Computed values

Formula & Space group & Case & Functional & Remark & Result \\
\hline
Bi2 Cl1 Gd1 O4 & #123 & ε$_{biax}$ = -3% in the (001) plane & MACE-MPA-0 (machine-learned potential) & - & elastic strain energy 22.01 meV/atom; average of the two in-plane principal stresses (tension taken as positive) -6.943 GPa \\
Ag3 Pt4 Sn1 & #139 & ε$_{biax}$ = +1.2% in the (110) plane & r2SCAN & - & elastic strain energy 3.500 meV/atom; average of the two in-plane principal stresses (tension taken as positive) 2.767 GPa \\
Hf1 N1 Nb2 & #36 & - & PBEsol & - & volume per atom 15.2 Å3/atom \\
Ni2 Si3 W1 & #26 & ε$_{biax}$ = -0.75% in the (100) plane & r2SCAN & - & volume per atom 12.7 Å3/atom \\
LaBi2O4Cl & P4/mmm & -0.5% biaxial strain in the (001) plane & PBEsol+D3(BJ)-ATM & - & direction-averaged hole mass m$_{h}$ (harmonic mean) 0.914 m₀; elastic strain energy 0.602 meV/atom; average of the two in-plane principal stresses (tension taken as positive) -1.149 GPa \\
Ge1 In2 O6 Zn1 & #146 & -2.4% uniaxial deformation along [0001] & evGW0@r²SCAN & - & calculated E$_{gap}$ 3.55 eV \\
Li2 Nb1 O4 Tl1 & #121 & - & DD-r²SCANH & - & calculated E$_{gap}$ 5.21 eV \\
Ag1 Ba2 In2 O6 & #12 & - & WC & - & volume per atom 19.8 Å3/atom \\
B2 O4 Zn1 & #87 & - & PBEsol & - & enthalpy of formation -2.07 eV per atom \\
famatinite-type In$_{3}$GaAs$_{4}$ & #121 & - & PBEsol & - & VRH shear modulus G 29.47 GPa; modulus of elasticity (Hill average) 75.74 GPa; C$_{11}$ 84.75 GPa; C$_{12}$ 45.51 GPa; C$_{13}$ 45.72 GPa; C$_{33}$ 84.69 GPa \\
Pd3Au2AgPb2 & Amm2 & - & PET-OMat-S (machine-learned potential) & - & volume per atom 19.1 Å3/atom \\
O3 Sn1 Sr1 & #74 & +2.4% uniaxial deformation along [010] & rigid-ion Morse (force field) & - & elastic strain energy 5.021 meV/atom; σ (uniaxial, tension positive) 4.896 GPa \\
TeSeO4 & Ima2 & -4.5% biaxial strain in the (100) plane, other dimensions held & DD-r²SCANH & - & calculated E$_{g}$^dir 4.592 eV \\
O9 Si4 Sn1 & #5 & - & r2SCAN & - & enthalpy of formation -2.68 eV per atom \\
MgLaYAl & P-43m & - & MACE-MPA-0 (machine-learned potential) & - & enthalpy of formation -0.26 eV per atom \\
C$_{2}$H$_{4}$Sb$_{4}$ & #9 & P = 1.5 GPa & r²SCAN+D3(BJ) & - & crystallographic density D$_{x}$ 5.116 g/cm³; nearest-neighbor distance averaged over all atoms 1.673 Å; distance from antimony to the closest atom in its first coordination shell 1.802 Å; maximum distance from Sb to its first-shell neighbors 3.061 Å; ΔV/V$_{0}$ -16.23 % \\
Al2 Ba1 In2 O7 & #176 & P = 4.5 GPa & r2SCAN & - & C$_{33}$ 284.5 GPa; C$_{44}$ 63.26 GPa; Poisson's ratio (Voigt–Reuss–Hill average) 0.320; polycrystalline longitudinal elastic wave velocity v$_{l}$ 6.727 km s⁻¹; polycrystalline transverse sound velocity 3.461 km s⁻¹; Debye temperature from elastic wave velocities 483.7 K \\
Pd1 Sc2 Ti1 & #123 & - & LDA & - & volume per atom 17.8 Å3/atom \\
Ga1 Pd6 W1 & #123 & ε$_{biax}$ = -1% in the (100) plane & MACE-MPA-0 (machine-learned potential) & - & volume per atom 15.0 Å3/atom \\
La1 N2 O1 Ta1 & #69 & ε$_{biax}$ = -0.75% in the (001) plane & PET-MAD-S 1.6+D3(BJ) (machine-learned potential) & - & elastic strain energy 1.721 meV/atom; average of the two in-plane principal stresses (tension taken as positive) -2.910 GPa \\
As1 Cd1 Ge2 P3 Sn1 & #1 & - & PBEsol & - & volume per atom 22.2 Å3/atom \\
Au1 Mn3 W2 & #194 & - & PBEsol & - & C$_{13}$ 209.4 GPa; C$_{33}$ 475.9 GPa; C$_{44}$ 80.19 GPa; largest single-site spin moment (m$_{max}$) 0.449 μB; Poisson's ratio (Voigt–Reuss–Hill average) 0.385; polycrystalline longitudinal elastic wave velocity v$_{l}$ 5.052 km s⁻¹ \\
Li2 S1 Sn1 Te2 & #156 & - & r2SCAN & without LO-TO splitting & top zone-centre optical mode 277 1/cm \\
HfV8Mo2W & P3m1 & at 2.5 GPa & MACE-MPA-0 (machine-learned potential) & - & volume per atom 14.5 Å3/atom \\
Cd2 Mg1 Te6 Zn3 & #8 & - & r2SCAN & - & volume per atom 31.6 Å3/atom \\
Cd1 Cs1 Ga1 P2 & #12 & - & r2SCAN & - & enthalpy of formation -0.38 eV per atom \\
Br1 In1 Se1 & #156 & - & HSE06+D3 & - & volume per atom 28.9 Å3/atom \\
Ag1 Cd1 Cu1 Se4 Si1 & #82 & - & PBEsol & - & VRH shear modulus G 19.82 GPa; modulus of elasticity (Hill average) 53.89 GPa; C$_{11}$ 82.97 GPa; C$_{12}$ 57.53 GPa; C$_{13}$ 55.04 GPa \\
Ba3 Cd2 Pd2 & #71 & - & r2SCAN & - & crystallographic density D$_{x}$ 6.201 g/cm³; nearest-neighbor distance averaged over all atoms 3.080 Å; lattice parameter along the a axis 4.568 Å; lattice parameter b 4.706 Å; unit-cell parameter c 21.17 Å; mean bond length between the Cd site and its 3 nearest neighbours 2.851 Å \\
Mn2 Ni3 Pt2 V3 & #123 & - & r2SCAN & doubtful & net spin moment 0.75 Bohr magnetons per atom \\
Fe2 O6 Y1 & #162 & - & optB88-vdW+U+SOC & - & net spin moment 0.78 Bohr magnetons per atom \\
Pd1 Pt2 Si4 & #166 & ε$_{biax}$ = -1.6% in the (0001) plane & PBEsol & - & electronic density of states near the Fermi level (within about 0.2 eV) 0.338 states/eV per atom; elastic strain energy 8.143 meV/atom; average of the two in-plane principal stresses (tension taken as positive) -5.202 GPa \\